Simulation summary

amorphous Ga-Zn oxide (Ga:Zn = 2:1), O atom (neighbours Ga at 1.86 Å (which has 4 O), Ga at 1.91 Å (5 O), Ga at 1.98 Å (4 O); 2.23 Å from the defect) at an O vacancy holding one H (charge +1; as H on metal; the missing O was bonded to 3 Ga; nearest metals Ga at 1.8 Å, Ga at 2.0 Å, Ga at 2.3 Å, Zn at 3.2 Å and Ga at 3.3 Å) by LAK on r2SCAN geometries (remark: such values missed their lab check; a learned potential made the glass) => nuclear quadrupole coupling constant C_Q of ¹⁷O 5.41 MHz, η_Q 0.53
amorphous InGaZnO4 (cooled at 270 K/ps), O atom (bonded to 1 In and 2 Ga; 3.18 Å from the defect) at an O vacancy (charge +2; the missing O was bonded to 1 In, 1 Ga and 1 Zn; nearest metals Zn at 2.0 Å, In at 2.3 Å, Ga at 2.5 Å, Zn at 3.1 Å and In at 3.3 Å) by DFT (r2SCAN) (remark: such values missed their lab check; a learned potential made the glass) => nuclear quadrupole coupling constant C_Q of ¹⁷O 4.18 MHz, η_Q 0.27
amorphous indium gallium zinc oxide with an atomic ratio of In:Ga:Zn = 4:2:3, O atom (bonded to 3 In and 1 Ga; 3.29 Å from the defect) at interstitial H (charge -1; as a hydroxyl; nearest metals Zn at 2.4 Å, Zn at 2.6 Å, Ga at 2.7 Å, In at 2.8 Å and In at 2.8 Å) by DFT (r2SCAN) (remark: such values missed their lab check; a learned potential made the glass; metals trap two of the electrons, and in HSE06 such forms are almost never as stable as charge +1) => nuclear quadrupole coupling constant C_Q of ¹⁷O -3.00 MHz, η_Q 0.45
am-Ga2O3, O atom (bonded to 4 Ga; 3.42 Å from the defect) at interstitial H (charge -1; as a hydroxyl; nearest metals Ga at 2.4 Å, Ga at 2.7 Å, Ga at 2.8 Å, Ga at 2.9 Å and Ga at 3.1 Å) by HSE06 on r2SCAN geometries (remark: such values missed their lab check; a learned potential made the glass; metals trap two of the electrons, and in HSE06 such forms are almost never as stable as charge +1) => nuclear quadrupole coupling constant C_Q of ¹⁷O -4.47 MHz
amorphous In-Zn-O with In:Zn = 1:3, O atom (bonded to 1 In and 3 Zn; 2.82 Å from the defect) at an O vacancy (charge 0; the missing O was bonded to 1 In and 3 Zn; nearest metals Zn at 1.7 Å, In at 1.9 Å, Zn at 1.9 Å, Zn at 2.2 Å and Zn at 3.0 Å) by LAK on r2SCAN geometries (remark: such values missed their lab check; a learned potential made the glass; it may ionize in a larger cell) => nuclear quadrupole coupling constant C_Q of ¹⁷O 2.95 MHz
amorphous In-Zn oxide (In:Zn = 1:1), O atom (bonded to 3 In and 1 Zn; to 2 In and 2 Zn without the defect; 2.70 Å from the defect) at interstitial H (charge -1; as H on metal; nearest metals Zn at 1.6 Å, Zn at 1.8 Å, In at 2.6 Å, In at 2.8 Å and Zn at 3.2 Å) by LAK on r2SCAN geometries (remark: such values missed their lab check; a learned potential made the glass; usually not the lowest form at this charge; includes a lasting rearrangement of the glass) => nuclear quadrupole coupling constant C_Q of ¹⁷O 2.09 MHz
amorphous indium gallium zinc oxide with an atomic ratio of In:Ga:Zn = 1:3:2, O atom (bonded to 1 Ga and 3 Zn; to 1 Ga and 2 Zn without the defect; 2.72 Å from the defect) at interstitial H (charge -1; as H on metal; nearest metals Ga at 1.6 Å, Zn at 2.0 Å, Ga at 2.6 Å, Ga at 2.9 Å and Ga at 3.0 Å) by LAK on r2SCAN geometries (remark: such values missed their lab check; a learned potential made the glass; usually not the lowest form at this charge) => nuclear quadrupole coupling constant C_Q of ¹⁷O 3.22 MHz
amorphous indium gallium zinc oxide with an atomic ratio of In:Ga:Zn = 1:4:1, O atom (bonded to 3 Ga; 2.81 Å from the defect) at interstitial H (charge -1; as a hydroxyl; nearest metals Ga at 2.4 Å, Ga at 2.4 Å, Ga at 2.4 Å, Ga at 2.5 Å and Ga at 2.8 Å) by DFT (r2SCAN) (remark: such values missed their lab check; a learned potential made the glass; it may ionize in a larger cell; metals trap two of the electrons, and in HSE06 such forms are almost never as stable as charge +1) => nuclear quadrupole coupling constant C_Q of ¹⁷O 4.04 MHz, η_Q 0.33